Simulation summary

compound; symmetry; system; method; remark; result
La₅O₂NS₄; C2/m, no. 12; Pm substituting for La, 4i site at (0.08, 0, 0.59); r2SCAN with HSE06 band edges; 4f levels left out; "(+/0) charge transition level above the VBM 0.19 eV; (+/0) charge transition level below the CBM 2.08 eV"
double hexagonal close-packed Nd; -; neutral single vacancy, under Nd-rich growth conditions, 2a site at x = 0, y = 0, z = 0; r2SCAN meta-GGA; -; E_form 1.78 eV
DyCsS₄; P4/nbm, no. 125; Br substituting for S; r2SCAN+rVV10 with HSE06 band edges; 4f levels left out; "(0/-) charge transition level above the VBM 0.74 eV; (0/-) charge transition level below the CBM 1.25 eV"
CsSbS₂(100); P2₁/c, no. 14; outermost layer Cs, subsurface S, from the bulk band edges; HSE06 hybrid DFT; -; ionisation energy 4.56 eV